tetragonal Ti₂N(111) contact on cubic GaP(110) / r²SCAN+rVV10 with HSE06 band edges (remark: this method failed a lab check: a barrier's change between two metals on one substrate) / electron injection barrier: 1.01 eV / hole injection barrier: 1.20 eV
interface between Au and CdSe(10-10) / r²SCAN with HSE06 band edges (remark: this method failed a lab check: a barrier's change between two contacts on one III–V crystal; this method failed a lab check: a barrier's change between two nitrides or other such compounds on Si or Ge) / electron injection barrier: 0.412 eV / hole injection barrier: 1.00 eV [lab value: Au on CdSe: Schottky barrier for electrons = 0.49 eV (vacuum-cleaved, photoresponse)]
monoclinic Co₂Al₉(001) contact on cubic AlP(100) / r²SCAN+rVV10 with HSE06 band edges (remark: this method failed a lab check: a barrier's change between two metals on one substrate) / electron injection barrier: 1.00 eV / hole injection barrier: 1.26 eV
Sr(001)/CaF₂(111) interface / r²SCAN+rVV10 with HSE06 band edges / electron injection barrier: 1.56 eV